Calculated properties

| Crystal | Symmetry | Functional | Result |
|---|---|---|---|
| Y10Au3As8O10 | I4 | DFT-r2SCAN | Y–O nearest-neighbor distance 2.23 Å; As–As nearest-neighbor distance 2.52 Å; Au–As nearest-neighbor distance 2.53 Å |
| LiCaIrH6 | F-43m | DFT-r2SCAN | Ir–H nearest-neighbor distance 1.66 Å; Ca–H nearest-neighbor distance 2.48 Å; Li–H nearest-neighbor distance 2.48 Å |
| Cs2GeP4O13 | P-1 | DFT-r2SCAN | P–O nearest-neighbor distance 1.47 Å; Ge–O nearest-neighbor distance 1.87 Å; Cs–O nearest-neighbor distance 2.95 Å |
| MgTaF6 | P-1 | DFT-r2SCAN | Mg–F nearest-neighbor distance 1.98 Å; Ta–F nearest-neighbor distance 1.98 Å |
| Ba2ZnF6 | Cmce | DFT-r2SCAN | Zn–F nearest-neighbor distance 1.93 Å; Ba–F nearest-neighbor distance 2.60 Å |
| Tl2MgSnCl6 | P2_1/c | r2SCAN+rVV10 | Mg–Cl nearest-neighbor distance 2.50 Å; Sn–Cl nearest-neighbor distance 2.81 Å; Tl–Cl nearest-neighbor distance 3.17 Å |
| La6Sb2AsTe3 | C2/m | r2SCAN+rVV10 | La–As nearest-neighbor distance 3.05 Å; La–Sb nearest-neighbor distance 3.19 Å; La–Te nearest-neighbor distance 3.24 Å |
| InPSe3S | P1 | r2SCAN+rVV10 | P–S nearest-neighbor distance 2.05 Å; P–Se nearest-neighbor distance 2.21 Å; In–S nearest-neighbor distance 2.52 Å |